* Pt3Zn2 (P4/mmm), (110) surface, 6.0 Å film: HSE06 (remark: doubtful: it includes the strain energy of another functional's geometry) surface formation energy 1.7 J/m2
* Ca4N2BrI (R-3m), (11-20) surface, 7.4 Å film: r2SCAN surface formation energy 0.7 J/m2
* rhombohedral P1 Sr2 (R-3m), (11-20) surface, 8.8 Å thick: optB88-vdW (remark: doubtful: it includes the strain energy of another functional's geometry) surface formation energy 0.6 J/m2
* orthorhombic Sn1 Ti3 (Cmcm), (010) surface, 15.6 Å thick: MS1 (remark: doubtful: it includes the strain energy of another functional's geometry) surface formation energy 1.7 J/m2